[GGA-PBEsol] anatase-phase TiO2 with 2 B substituted for Ti and 1 O atom removed in a cell of 8 formula units, lowest-energy configuration found, zero stress, space group P1, axes of the ideal anatase cell with a ≤ b (remark: the same calculation in PBEsol on the r2SCAN+rVV10 structure missed its lab check; the anatase cell is probably only metastable): high-frequency dielectric constant along a = 5.59, b-axis optical permittivity = 5.49, ε∞ along c = 4.52
[PBEsol on r2SCAN+rVV10 geometries] Ca3Zr2O7 member of the Ruddlesden-Popper homologous series, (001) film at 0% biaxial strain, space group Cmc21, the ideal Ruddlesden-Popper cell's axes a ≤ b (remark: this method missed its lab check): high-frequency dielectric constant along a = 4.40, b-axis optical permittivity = 4.40, ε∞ along c = 4.29